First-principles data

Sr on Hf's site next to Ti on Hf's site in HfO2 (Pca21) was studied in hybrid DFT (HSE06) (remark: the host may rearrange around Sr_Hf–Ti_Hf(+2)), where its net spin magnetic moment m$_s$ at defect charge +2 equals 2 Bohr magnetons.